Simulation summary

Task: estimate the HSE06 hybrid DFT result for P on Si's site next to interstitial O in β-Si3N4 (space group P63/m) (remark: the host may rearrange around P_Si–O_i(-3); some electrons of P_Si(-3) may be the host's own; the host may rearrange around O_i(-2)).
Answer: binding energy (positive if they attract) (Fermi level at the conduction band's bottom) -1.41 eV

Q: What does HSE06 hybrid DFT give for a pair made of Be incorporated on the Ga sublattice and Be incorporated on the Ga sublattice in wurtzite gallium nitride (space group P6_3mc) (remark: the host may rearrange around Be_Ga–Be_Ga(+1))?
A: The binding energy (positive if they attract) (Fermi level at the valence band's top) is 1.10 eV.

Q: What does HSE06 hybrid DFT give for a pair made of C incorporated on the O sublattice and a vacant O site in monoclinic hafnium oxide (remark: C_O–v_O(+6) may not be converged)?
A: The binding energy (positive if they attract) (C_O(+4) + v_O(+2) → C_O–v_O(+6)) is -0.62 eV.

Q: What does r2SCAN meta-GGA give for a pair made of As at a substitutional site and interstitial Si in diamond cubic silicon (space group Fd-3m)?
A: The binding energy (positive if they attract) (As_Si(+1) + Si_i(+2) → As_Si–Si_i(+3)) is -0.73 eV and the binding energy (positive if they attract) (As_Si(+1) + Si_i(0) → As_Si–Si_i(+1)) is 0.21 eV.

Q: What does HSE06 hybrid DFT give for a pair made of Mg incorporated on the Si sublattice and a F interstitial in low quartz (silica) (remark: Mg_Si–F_i(0) can rearrange into a lower defect; Mg_Si–F_i can rearrange into a lower defect; the host may rearrange around Mg_Si(0); F_i can rearrange into a lower defect)?
A: The binding energy (positive if they attract) (Mg_Si(0) + F_i(0) → Mg_Si–F_i(0)) is 1.47 eV.

Q: What does r2SCAN meta-GGA give for La on Al's site next to interstitial Cu in alpha-Al2O3 (space group R-3c) (remark: La_Al–Cu_i(+4) may not be converged)?
A: The binding energy (positive if they attract) (La_Al(+1) + Cu_i(+3) → La_Al–Cu_i(+4)) is -0.46 eV.

Q: What does r2SCAN meta-GGA give for a pair made of C incorporated on the O sublattice and a F interstitial in monoclinic zirconia (space group P2_1/c) (remark: C_O–F_i(0) can rearrange into a lower defect; the host may rearrange around C_O–F_i(0); C_O–F_i can rearrange into a lower defect; F_i can rearrange into a lower defect)?
A: The binding energy (positive if they attract) (C_O(+1) + F_i(-1) → C_O–F_i(0)) is 1.81 eV.

Task: estimate the HSE06 hybrid DFT result for a pair made of F incorporated on the O sublattice and a vacant Si site in hafnon (hafnium silicate) (remark: the host may rearrange around F_O–v_Si(0); F_O–v_Si can rearrange into a lower defect; v_Si can rearrange into a lower defect).
Answer: binding energy (positive if they attract) (F_O(+1) + v_Si(-1) → F_O–v_Si(0)) 2.66 eV

Q: What does HSE06 hybrid DFT give for C on O's site next to F on O's site in β-Ga2O3 (space group C2/m) (remark: C_O–F_O(+6) may not be converged; C_O(+5) may not be converged)?
A: The binding energy (positive if they attract) (C_O(+5) + F_O(+1) → C_O–F_O(+6)) is -1.24 eV.

Q: What does HSE06 hybrid DFT give for a pair made of Y incorporated on the Zr sublattice and a vacant O site in HZO (space group Pc) (ordered alloy)?
A: The binding energy (positive if they attract) (Fermi level at mid-gap) is 0.64 eV, the binding energy (positive if they attract) (Fermi level at the conduction band's bottom) is -0.23 eV and the binding energy (positive if they attract) (between neutral defects) is 3.77 eV.

Task: estimate the HSE06 hybrid DFT result for C on Si's site next to Mg on Si's site in 4H-SiC (space group P63mc).
Answer: binding energy (positive if they attract) (Fermi level at the valence band's top) 0.46 eV, binding energy (positive if they attract) (Fermi level at mid-gap) 0.07 eV, binding energy (positive if they attract) (Fermi level at the conduction band's bottom) 0.07 eV and binding energy (positive if they attract) (between neutral defects) 0.46 eV

Task: estimate the r2SCAN meta-GGA result for a pair made of Ge incorporated on the Y sublattice and Zr incorporated on the Y sublattice in C-type yttrium oxide.
Answer: binding energy (positive if they attract) (Ge_Y(+1) + Zr_Y(+1) → Ge_Y–Zr_Y(+2)) -0.09 eV, binding energy (positive if they attract) (Ge_Y(-1) + Zr_Y(+1) → Ge_Y–Zr_Y(0)) 0.61 eV and binding energy (positive if they attract) (Ge_Y(-1) + Zr_Y(0) → Ge_Y–Zr_Y(-1)) 0.93 eV